DFT results

crystal & symmetry & system & method & remark & result \\
\hline
tetragonal ordered Cs0.5K0.5CaBi & P4mm & - & GGA-PBEsol & doubtful & directionally averaged hole effective mass (harmonic mean) 2.777 m_0 \\
C6H5PO3 & P21/m & at 1 GPa & DFT-LDA & - & directionally averaged hole effective mass (harmonic mean) 3.026 m_0 \\
tetragonal ordered Sr0.8Ca0.2S & I4/mmm & - & r²SCAN & - & directionally averaged hole effective mass (harmonic mean) 0.562 m_0; G_VRH 36.23 GPa; Young's modulus (Voigt–Reuss–Hill average) 88.74 GPa; elastic modulus C11 99.25 GPa; elastic modulus C12 42.13 GPa \\
monoclinic F2O9Pb2Ti4 & C2/m & -1% biaxial strain in the (010) plane & GLLB-SC & - & directionally averaged hole effective mass (harmonic mean) 1.872 m_0 \\
Y2ScInO6 & R-3 & - & mBJ & - & directionally averaged hole effective mass (harmonic mean) 1.619 m_0 \\
Sb2O3 & P21/m & at 6 GPa & rev-vdW-DF2 & doubtful & directionally averaged hole effective mass (harmonic mean) 2.189 m_0 \\
CaMgMo2N6 & P1 & +1% biaxial strain in the (010) plane & r²SCAN & doubtful & directionally averaged hole effective mass (harmonic mean) 1.109 m_0 \\
monoclinic C3H3BrN2S3 & P21/m & -1.5% biaxial strain in the (001) plane & r2SCAN+rVV10 & - & directionally averaged hole effective mass (harmonic mean) 2.309 m_0 \\
cubic Ca2CdO6U & Fm-3m & - & SCAN+rVV10 & doubtful & directionally averaged hole effective mass (harmonic mean) 1.103 m_0 \\
monoclinic C6H2F4O2 & P21/c & +1% biaxial strain in the (010) plane & HSE06+D3(BJ) & doubtful & directionally averaged hole effective mass (harmonic mean) 3.212 m_0 \\
monoclinic GeO8PbZn4 & C2/m & - & GGA-PBEsol & doubtful & directionally averaged hole effective mass (harmonic mean) 1.640 m_0 \\
trigonal ordered CuGa0.5Al0.5O2 & P-3m1 & - & optB88-vdW & doubtful & directionally averaged hole effective mass (harmonic mean) 4.523 m_0 \\
monoclinic ordered Hf0.5Zr0.25Ti0.25O2 & C2/m & +0.5% biaxial strain in the (001) plane & GGA-PBEsol & - & directionally averaged hole effective mass (harmonic mean) 2.151 m_0; energy difference ΔE with respect to the unstrained lattice 0.456 meV/atom; average in-plane stress (tensile positive) 1.449 GPa \\
MgSnAs2O8 & C2/m & on the lattice of MgSnP2O8 & GGA-PBEsol & doubtful & directionally averaged hole effective mass (harmonic mean) 1.650 m_0 \\
triclinic ordered Ag2Si0.5Ge0.5S3 & P1 & - & AM05 & doubtful & directionally averaged hole effective mass (harmonic mean) 0.529 m_0 \\
orthorhombic MoO8Ta2 & Cmm2 & - & GGA-PBEsol & - & directionally averaged hole effective mass (harmonic mean) 2.396 m_0 \\
C6H5NO3 & P21/m & at 4 GPa & r2SCAN+D3(BJ) & - & directionally averaged hole effective mass (harmonic mean) 1.596 m_0 \\
tetragonal CGa2S & P-4m2 & on the lattice of Al2CS & AM05 & doubtful: the gap is so narrow that the bands may be inverted & directionally averaged hole effective mass (harmonic mean) 0.338 m_0 \\
XeC2O4F2 & C2/m & at 1.5 GPa & r2SCAN+D3(BJ) & doubtful & directionally averaged hole effective mass (harmonic mean) 3.873 m_0 \\
CdN6 & P21/c & on the lattice of ZnN6 & rev-vdW-DF2 & doubtful & directionally averaged hole effective mass (harmonic mean) 3.932 m_0 \\
tetragonal BeCd4Te5 & I-4 & - & v2-sregTM & - & directionally averaged hole effective mass (harmonic mean) 0.252 m_0 \\
monoclinic C10H10Br4N2Pt & C2/m & on the lattice of C10H10Cl4N2Pt & HSE06+D3(BJ) & doubtful & directionally averaged hole effective mass (harmonic mean) 1.954 m_0 \\
monoclinic Al2F8Hf & C2/m & - & GGA-PBEsol & - & directionally averaged hole effective mass (harmonic mean) 1.875 m_0; G_VRH 24.59 GPa; Young's modulus (Voigt–Reuss–Hill average) 63.91 GPa; polycrystalline Poisson's ratio ν (Hill average) 0.299; polycrystalline longitudinal sound velocity 4.491 km s⁻¹ \\
orthorhombic Ga2STe2 & Imm2 & +1.5% biaxial strain in the (100) plane, other dimensions held & DFT-LDA & - & directionally averaged hole effective mass (harmonic mean) 0.395 m_0 \\
trigonal Bi2GeN2O2 & P-3m1 & - & vdW-DF-C09 & - & directionally averaged hole effective mass (harmonic mean) 0.975 m_0 \\
tetragonal Al3AuIn2Se8 & P-4 & on the lattice of AgAl3In2Se8 & HLE16 & - & directionally averaged hole effective mass (harmonic mean) 1.345 m_0; median optical transition energy 5.723 eV \\
monoclinic ordered Mg0.5Cd0.25Zn0.25S & Cm & - & r²SCAN & - & directionally averaged hole effective mass (harmonic mean) 0.536 m_0 \\
In3Ga4BN8 & P3m1 & - & r²SCAN & - & directionally averaged hole effective mass (harmonic mean) 0.450 m_0 \\
ScGeTaO6 & P42nm & - & OFR2 & - & directionally averaged hole effective mass (harmonic mean) 1.933 m_0 \\
tetragonal ordered CsCaP0.5As0.5 & P4mm & - & GGA-PBEsol & - & directionally averaged hole effective mass (harmonic mean) 0.990 m_0; G_VRH 12.05 GPa; Young's modulus (Voigt–Reuss–Hill average) 30.76 GPa; elastic modulus C11 47.77 GPa; elastic modulus C12 7.74 GPa \\
monoclinic BrCl4InK4 & Cm & - & r²SCAN & - & directionally averaged hole effective mass (harmonic mean) 0.957 m_0 \\
triclinic C8H8ClNO6 & P-1 & at 4 GPa & HSE06+D3 & doubtful & directionally averaged hole effective mass (harmonic mean) 2.911 m_0 \\